Within GGA-PBEsol, TiCo (space group Pm-3m) (-0.75% isotropic strain within the (001) plane) is found to have a density of states within about 0.2 eV of the Fermi level of 1.147 states/eV per atom, a mean Fermi velocity of 3.161 10⁵ m/s, a spin polarisation near the Fermi level of 9.90 %, a largest spin moment on one atom of 0.682 μB, an energy relative to the unstrained cell of 1.218 meV/atom and a mean in-plane stress, positive in tension of -1.100 GPa. Within GGA-PBE, an ultrathin sheet of RuNbTe4 (in the unit cell of TaNbTe4) is found to have a density of states within about 0.2 eV of the Fermi level of 0.250 states/eV per atom. Within PBE+D3, Ga2S2Te (space group I4/mmm) (on the lattice of In2S2Te) is found to have a density of states within about 0.2 eV of the Fermi level of 0.837 states/eV per atom. Mn2FeNi3 (space group Pmmm) (-3% uniaxial strain along [100]) was studied in GGA-PBEsol, where its density of states within about 0.2 eV of the Fermi level equals 1.252 states/eV per atom, its spin polarisation near the Fermi level equals 23.08 % and its largest spin moment on one atom equals 2.285 μB. In2SbAsSeTe5 (space group Pm) (-1% biaxial strain in the (001) plane) was studied in PBE+D3(BJ), where its density of states within about 0.2 eV of the Fermi level equals 0.238 states/eV per atom, its energy relative to the unstrained cell equals 1.245 meV/atom and its mean in-plane stress, positive in tension equals -0.697 GPa. Within PBE+D3(BJ), Ga2NP (space group P-6m2) is found to have a density of states within about 0.2 eV of the Fermi level of 0.056 states/eV per atom. Ga3Al2P3Bi2 (space group R3m) was studied in WC, where its density of states within about 0.2 eV of the Fermi level equals 0.132 states/eV per atom. TiWAl2 (space group Pmmm) ([001]–[010] shear strain: +4.5%) was studied in r²SCAN, where its density of states within about 0.2 eV of the Fermi level equals 0.464 states/eV per atom, its mean Fermi velocity equals 4.526 10⁵ m/s, its energy relative to the unstrained cell equals 12.14 meV/atom and its shear stress equals 5.560 GPa. Within r²SCAN, vanadium disilicide (space group I4/mmm) (in the unit cell of MoSi2) is found to have a density of states within about 0.2 eV of the Fermi level of 0.410 states/eV per atom. CdMnBi2 (space group P4/nmm) was studied in PW91, where its density of states within about 0.2 eV of the Fermi level equals 0.664 states/eV per atom and its largest spin moment on one atom equals 3.916 μB. Within r²SCAN, CaIn (space group Pm-3m) (remark: doubtful) is found to have a density of states within about 0.2 eV of the Fermi level of 0.453 states/eV per atom. Within AM05, rocksalt indium antimonide is found to have a density of states within about 0.2 eV of the Fermi level of 0.625 states/eV per atom and a mean Fermi velocity of 10.06 10⁵ m/s. LiRhGa2 (space group Fm-3m) was studied in revPBE, where its density of states within about 0.2 eV of the Fermi level equals 0.405 states/eV per atom and its mean Fermi velocity equals 7.933 10⁵ m/s. Within GGA-PBEsol, Ta4WC5 (space group I4/m) (uniaxially strained by +4.5% along [001]) is found to have a density of states within about 0.2 eV of the Fermi level of 0.371 states/eV per atom. ordered CdSe0.5Te0.5 (space group P4/mmm) (P = 1.5 GPa) was studied in GGA-PBEsol, where its density of states within about 0.2 eV of the Fermi level equals 0.366 states/eV per atom and its mean Fermi velocity equals 5.029 10⁵ m/s. Na2InSn (space group P63/mmc) was studied in GGA-PBEsol, where its density of states within about 0.2 eV of the Fermi level equals 0.509 states/eV per atom. Within r²SCAN, ordered Pd2Ge0.5Sn0.5 (space group P-6m2) is found to have a density of states within about 0.2 eV of the Fermi level of 0.443 states/eV per atom. 2H-NbSe2 (space group P63/mmc) (+1% biaxial strain in the (0001) plane, other dimensions held) was studied in r2SCAN+D3(BJ), where its density of states within about 0.2 eV of the Fermi level equals 0.909 states/eV per atom, its energy relative to the unstrained cell equals 2.582 meV/atom and its mean in-plane stress, positive in tension equals 2.004 GPa. Within GGA-PBEsol, hcp aluminum (-1% isotropic strain within the (0001) plane) is found to have a density of states within about 0.2 eV of the Fermi level of 0.423 states/eV per atom and a mean Fermi velocity of 14.74 10⁵ m/s. Within r²SCAN, Pb2NbSnO6 (space group I4/m) (in the unit cell of Ba2NbSnO6) is found to have a density of states within about 0.2 eV of the Fermi level of 0.148 states/eV per atom. Within GGA-PBEsol, ordered Ta0.5Nb0.5As0.5P0.5 (space group Imm2) (+1% (100) biaxial strain, out-of-plane dimension fixed) (remark: doubtful: the k-mesh, or the interpolation on it, may be too coarse) is found to have a density of states within about 0.2 eV of the Fermi level of 0.150 states/eV per atom. Ge2Ga2Se5 (space group P-3m1) was studied in rev-vdW-DF2, where its density of states within about 0.2 eV of the Fermi level equals 0.189 states/eV per atom. Within r²SCAN, AlCu (space group P4/mmm) (+2% biaxial strain in the (110) plane) is found to have a density of states within about 0.2 eV of the Fermi level of 0.296 states/eV per atom, a mean Fermi velocity of 9.487 10⁵ m/s, an energy relative to the unstrained cell of 9.035 meV/atom and a mean in-plane stress, positive in tension of 5.186 GPa. Within SCAN, DyY (space group P-6m2) is found to have a density of states within about 0.2 eV of the Fermi level of 2.240 states/eV per atom, a mean Fermi velocity of 1.482 10⁵ m/s, a spin polarisation near the Fermi level of -34.03 % and a largest spin moment on one atom of 5.066 μB.